{"compound": "Ca₅SrTe₆", "space_group": "C2/m", "method": "r²SCAN and r²SCAN+rVV10", "static ε_r": 11.1}
{"compound": "silver tetrafluoroaurate", "space_group": "Fddd", "method": "DFT (r2SCAN)", "static ε_r": 6.2}
{"compound": "Bi3AsS6", "space_group": "Cmc21", "method": "r²SCAN and r²SCAN+rVV10", "static ε_r": 41.1}
{"compound": "In₈PtO₈", "space_group": "Fm3̄m", "method": "DFT (r2SCAN)", "static ε_r": 14.4}